Within PBEsol, the band of the Si-O stretch of OH bonded to Hf and Si (one mode per cell) at the reacting site after the step O-HfCl3* + H → O-HfCl2* + HCl (earlier: HfCl4 binds at O-H and loses Cl as HCl) on Q³ α-cristobalite SiO2(101) surface (4.9 SiOH nm⁻²) (A_cell = 1.6 nm²) (remark: not checked against measurements; the product may have lower forms; less sure, as it couples to atoms that were held) is found to have an infrared intensity (per cell, field normal to the surface) of 40 km/mol. Within PBEsol, the band of the Si-H stretch of SiH bonded to three Si (2 modes per cell) beside the reacting site before the step Ga(CH3)3(g) → Ga(CH3)2* + CH3* (at two bonded surface atoms (bare Si and bare Si)) on otherwise H-passivated (110) surface of Si (A_cell = 1.3 nm²) (remark: not checked against measurements) is found to have an infrared intensity (per cell, field normal to the surface) of 12 km/mol. Within r2SCAN+rVV10, the band of the symmetric Ir-O stretch of O bonded to three Ir (one mode per cell) at the reacting site after the step MoO2Cl2 → MoOCl2* + O* on Ir(111) with no preadsorbed species (A_cell = 1.0 nm²) (remark: not checked against measurements; the product may have lower forms) is found to have an infrared intensity (per cell, field normal to the surface) of 1.9 km/mol. Within rev-vdW-DF2, the band of the Si-N stretch of NH2 bonded to Si (mixed with the motion of the slab's own bonds; one mode per cell) at the reacting site after the step N-HfCl3* + N2H4 → N-HfCl2(NHNH2)* + HCl (earlier: HfCl4 binds at N-H and loses Cl as HCl) on β-Si3N4(0001) surface terminated with 6.0 NH2 and 6.0 NH per nm² (A_cell = 1.5 nm²) (remark: not checked against measurements; the product may have lower forms) is found to have an infrared intensity (per cell, field normal to the surface) of 11 km/mol.